Task: estimate the DFT (r2SCAN) result for Ru on In's site in bixbyite In2O3 (space group Ia-3) (on the 8a site with 6 O neighbours at a mean 2.18 Å) (remark: the spin is unsure).
Answer: number of unpaired electrons in the +2 charge state 3, number of unpaired electrons in the +1 charge state 2, local magnetic moment on the Ru atom in charge state +2, within its PAW sphere 2.16 μ_B and local magnetic moment on the Ru atom in charge state +1, within its PAW sphere 1.65 μ_B

Task: estimate the r2SCAN+rVV10 result for the reaction [C2H3O2]* + MoO2Br2 → Br* + [C2H3O2]MoO2Br at a full inhibitor layer of acetic acid (bound by AcOH + OH* → C2H3O2* + H2O; 3.4 per nm²) on amorphous SiO2 with 4.1 OH per 100 Å² of surface (1.45 nm² supercell) (remark: not checked against measurements; a higher saddle may lie on the way; an unconfirmed saddle; one patch of a glass that a learned potential made; the slab has a lower form).
Answer: TS energy relative to separated reactants 0.86 eV and surface reaction barrier starting from the adsorbed state 1.75 eV

Q: What does DFT (r2SCAN) give for a Zn atom (neighbours O at 1.96 and 1.96 Å; H at 1.62 and 1.72 Å; nearest metal Zn at 2.75 Å; 1.62 Å from the defect) at an O vacancy holding two H (charge 0; as two H on metals; the missing O was bonded to 4 Zn; nearest metals Zn at 1.7 Å, Zn at 1.8 Å, Zn at 2.8 Å, Zn at 2.9 Å and Zn at 3.7 Å) in amorphous Ga-Zn oxide (Ga:Zn = 1:5) (remark: such values missed their lab check; a learned potential made the glass)?
A: The ⁶⁷Zn quadrupole coupling C_Q (eQV_zz/h) is -16.2 MHz and the electric field gradient asymmetry parameter is 0.46.

Q: What does r2SCAN on r2SCAN+rVV10 geometries give for reacted GeH4 (split into GeH2 (on Co and Si) and 2 × H (on Si)) on clean CoSi2(111) surface with Si–Co–Si trilayer termination (coverage 0.91 × 10¹⁴ cm⁻²) (remark: other products may be lower)?
A: The work function Φ of the adsorbate/substrate system is 4.82 eV.

Q: What does DFT (r2SCAN) give for an In atom (bonded to 5 O; 3.54 Å from the defect) at an O vacancy (charge +2; the missing O was bonded to 4 In; nearest metals In at 2.3 Å, In at 2.3 Å, In at 2.5 Å, In at 3.0 Å and In at 3.2 Å) in amorphous In-Ga oxide (In:Ga = 3:1) (remark: such values missed their lab check, which had only other elements; a learned potential made the glass; includes a lasting rearrangement of the glass)?
A: The ¹¹⁵In C_Q is 166 MHz and the electric field gradient asymmetry parameter is 0.80.

Q: What does ωB97X-D3(BJ) give for gaseous RhClBr2 (name: dibromochlororhodium) (remark: a ground state's spin is unsure)?
A: The zero-point energy is 0.081 eV.

Q: What does r2SCAN+rVV10 give for the reaction Si2H6(g) → SiH3* + SiH3* (dissociative adsorption; SiH3 goes to the Si atom and SiH3 to the Ga atom) at the two atoms of one dimer (bare Si and bare Ga) on otherwise H-passivated Si(001)-2×1 surface (2.36 nm² surface cell)?
A: The R(Si-Si) in the transition-state geometry, new bond is 2.53 Å, the transition-state interatomic distance of the Si–Ga bond made in the reaction is 2.98 Å, the transition-state interatomic distance of the Si–Si bond broken in the reaction is 2.46 Å and the lower bound on the TS imaginary frequency is 237 cm-1.

Q: What does rev-vdW-DF2 give for a single Co dopant replacing a host atom 4.7 Å under the Al(111) surface (remark: a lower magnetic state may have been missed)?
A: The Δz of Co from the topmost clean-surface atoms (positive outward) is -4.92 Å, the shift of Co from its lattice site is 0.22 Å, the nearest-neighbor Co–Al distance is 2.69 Å, the net Bader charge of Co is -1.07 e and the maximum host-atom displacement is 0.28 Å.